clean α-Al2O3(0001), Si atom (in Cl3Si; bonded to 3 Cl) of the adsorbed product of the step SiCl3* → SiCl2* + Cl* (earlier: Si2Cl6 dissociates at its bond to SiCl3; SiCl3 = trichlorosilyl), 0.73 nm⁻² coverage by r2SCAN+rVV10 (remark: the product may have lower forms) → minimum Si–Cl bond length 2.09 Å, length of the longest silicon–chlorine bond 2.40 Å, vertical position with respect to the top non-H surface atom prior to adsorption 2.7 Å
bare 4H-SiC(11-20), Si atom (in Cl3Si; bonded to 3 Cl, and to C of the surface) of reacted SiCl4 (split into Cl3Si (on C and Si) and Cl (on Si)), coverage 0.93 per nm² by r2SCAN+rVV10 (remark: other products may be lower) → minimum Si–Cl bond length 2.02 Å, length of the longest silicon–chlorine bond 2.15 Å, Si–C bond length to the surface 1.83 Å, vertical position with respect to the top non-H surface atom prior to adsorption 1.7 Å